| crystal | symmetry | case | functional | remark | result |
|---|---|---|---|---|---|
| rhombohedral Cd7S2Se5 | R-3m | - | GGA-PBEsol | - | formation energy -0.54 eV/atom |
| KBiTi2O6 | Amm2 | - | GGA-PBE | - | electron effective mass 2.57 m_e |
| Sr2BN2I | R-3m | - | GLLB-SC | - | theoretical band gap 5.17 eV |
| tetragonal K2TaNbO6 | P4/mmm | - | GGA-PBEsol | without LO-TO splitting | highest zone-center phonon 819 cm-1 |
| AgBr | - | 2D sheet, at the lattice parameters of AgI | GFN1-xTB (tight binding) | - | theoretical band gap 2.79 eV |
| tetragonal Y2Si3P4O3 | P-421m | - | GGA-PBE | - | electron effective mass 0.63 m_e |
| WSnO4 | P4/mmm | - | GGA-PBE | - | elastic Debye temperature 500.9 K |
| ScInGa2O6 | R3 | +2.4% biaxial strain in the (0001) plane, other dimensions held | GGA-PBEsol | - | electron effective mass 0.27 m_e |